r2SCAN+rVV10 shifted to the HSE06 gap gives BaHgSnS4 [Pnn2, #34] a refractive index along the a axis at 589 nm of 2.42, a refractive index along the b axis at 589 nm of 2.38 and a c-axis refractive index at 589 nm of 2.60.